First-principles data

crystal, space group, system, method, workfunction [eV]
La6SbTe3S2, "C2/m, monoclinic", "(010) surface plane, film thickness 19.6 Å", DFT (r2SCAN), 2.33